Computed values

Fr2Rb4IBr5 (space group C2/m) by GGA-PBEsol (remark: doubtful) -> hole effective mass (harmonic mean over directions) 2.172 mₑ
monoclinic Ge5Si (space group P21) by optB88-vdW -> hole effective mass (harmonic mean over directions) 0.234 mₑ
monoclinic GaCsSe2 (space group C2) by GGA-PBEsol -> hole effective mass (harmonic mean over directions) 1.140 mₑ, Voigt–Reuss–Hill shear modulus 4.57 GPa, Hill-averaged Young's modulus 12.15 GPa, Poisson's ratio from the Hill-averaged bulk and shear moduli 0.331, longitudinal wave speed c_L in a polycrystal 2.135 km s⁻¹
orthorhombic B4NP2As (space group Pmm2) by r2SCAN+rVV10+SOC -> hole effective mass (harmonic mean over directions) 0.285 mₑ
tetragonal Cd2Cs2F4BrCl (space group I4mm) by r²SCAN (remark: doubtful) -> hole effective mass (harmonic mean over directions) 3.315 mₑ
monoclinic TaYBa2O6 (space group C2/m) by LDA (remark: doubtful) -> hole effective mass (harmonic mean over directions) 1.792 mₑ
monoclinic Th2HfO3I6 (space group Cm) by LDA -> hole effective mass (harmonic mean over directions) 0.406 mₑ, energy of mixing ΔE_mix (reference states: ThOI2 and HfOI2, both in space group R3m) 16.86 meV/atom
Li2InGaSe2Te2 (space group C2) by r2SCAN+rVV10 -> hole effective mass (harmonic mean over directions) 0.423 mₑ